Simulation summary

According to DFT-PBEsol, Ba2SrTi3O9 (P-3m1) (remark: doubtful: it includes the strain energy of another functional's geometry) has a mixing energy relative to BaTiO$_{3}$ and SrTiO$_{3}$ in the Pm-3m structure of 4.017 meV/atom.